DFT results

We ran SCAN+rVV10 on Au2SiS3 in No. 36 and found that its computed smallest direct gap is 1.624 eV.

We ran HSE06 on ordered Na2CuP0.5Sb0.5 in No. 38 and found that its computed smallest direct gap is 1.349 eV.

When HfMoSe2Te2 in No. 164 (with the lattice vectors of HfZrSe2Te2) is calculated with r2SCAN+rVV10 (remark: doubtful: the gap is so narrow that the bands may be crossed or inverted), the computed smallest direct gap is 0.350 eV.

When Mg2CuInSe4 in I-42m (on the lattice of Mg2CuGaSe4) is calculated with GW (G₀W₀@HSE06), the computed smallest direct gap is 2.179 eV.

When Sr2AlNbO6 in Fm-3m (-1% biaxial strain in the (110) plane) is calculated with DD-r2SCANH, the computed smallest direct gap is 5.464 eV.

When Mg2CdO3 in No. 63 is calculated with HSE06, the computed smallest direct gap is 4.062 eV.

We ran HSE06 on Ag2MgSiS3Se in No. 8 and found that its computed smallest direct gap is 2.418 eV.

When LaSe2 in No. 71 is calculated with r2SCAN0+SOC, the computed smallest direct gap is 2.944 eV.

We ran HSE06+D3 on GaPSe4 in No. 112 and found that its computed smallest direct gap is 2.841 eV.

When TiIrBi in F-43m is calculated with WC, the computed smallest direct gap is 0.668 eV.

When LaYV2O8 in No. 119 is calculated with M06-SX, the computed smallest direct gap is 5.235 eV.

When GaScIn2N4 in Cm (+1% biaxial strain in the (100) plane) is calculated with r²SCAN, the computed smallest direct gap is 1.839 eV.